formula, case, method, remark, ionization energy [eV]
HfTiS2Se2, "2D slab, +1.6% biaxial strain in its plane", DFT (PBEsol), -, 5.55
GaS, "2D slab, on the lattice of GaSe", DFT (PBEsol), -, 6.08
MgCl2, 2D slab, HSE06@PBE, -, 9.20
Hg2CrO4, "sheet, on the lattice of Hg2MoO4", AM05, doubtful, 6.78
ScTeCl, "2D slab, +2% uniaxial strain along a shortest lattice vector, other dimensions held", DFT (PBEsol), -, 6.93
SnBi2Te4, sheet, DFT (PBE), -, 5.14
GeSe, 2D slab, DFT (r2SCAN), doubtful, 6.28
WMoS4, "2D slab, +2% uniaxial strain along a shortest lattice vector", LAK, -, 6.05
Hf2PtS5Se, "2D slab, +2% uniaxial strain in its plane, at right angles to a shortest lattice vector", DFT (r2SCAN), doubtful, 6.24
GeSb2S2Te2, sheet, DFT (LDA), doubtful, 5.14
InSbSeTe2, 2D slab, hybrid DFT (HSE06), -, 5.31
GeBi2Te4, 2D slab, SCAN, -, 5.29
Ga4SeS3, "2D slab, +0.8% uniaxial strain in its plane, at right angles to a shortest lattice vector", DFT (LDA), doubtful, 6.38
InGaSe2, "2D slab, +1.6% uniaxial strain along a shortest lattice vector", HSE06@PBE, doubtful, 6.29
ZrSSe, 2D slab, rSCAN, doubtful, 6.82
WMoO6, "2D slab, +1.5% uniaxial strain along a shortest lattice vector", PBEsol+U, doubtful, 8.15
GeSnS2Se2, "2D slab, -2.4% biaxial strain in its plane", DFT (PBEsol), -, 5.51
AlSe, "2D slab, +1.5% uniaxial strain along a shortest lattice vector", DFT (LDA), -, 5.15
BiSb3Se6, 2D slab, DFT (PBE), doubtful, 5.18
W2Se3Te, sheet, DFT (r2SCAN), doubtful, 5.39
HgZnBr4, "2D slab, on the lattice of CdZnBr4", MS2, -, 6.86
MgAl2H8, "2D slab, +0.5% biaxial strain in its plane", DFT (r2SCAN), -, 8.17
Ge2PBr, "2D slab, -1.2% uniaxial strain along a shortest lattice vector", DFT (LDA), -, 5.75
Sc2SeTe2, sheet, AM05, doubtful, 5.38
InSb3S6, 2D slab, DFT (PBEsol), doubtful, 5.58
HfPtS4, 2D slab, WC, -, 6.00
BiPSeTe2, 2D slab, HSE03, doubtful, 5.35
GaSe, sheet, HSE06@PBE, -, 6.29
ScInNb2S4Se4, "2D slab, +2% biaxial strain in its plane", rVV10, doubtful, 5.63
WMoSeTe3, sheet, DFT (LDA), doubtful, 5.28
HfS3, 2D slab, DFT (r2SCAN), -, 6.24
WMoS2Se2, sheet, PW91, doubtful, 5.38